First-principles data

| compound | symmetry | case | method | remark | mean density of states in a window of roughly ±0.2 eV centred on EF [states/eV per atom] |
|---|---|---|---|---|---|
| Ag3CuIn | #62 | (100)-oriented surface, 13.9 Å thin film | DFT-r2SCAN | doubtful | 0.317 |
| MgYAl4 | - | (100) film, about 9 Å thick ({11-20} on the underlying hexagonal axes), with Zn for the outermost Mg | DFT-HSE06 | doubtful | 0.340 |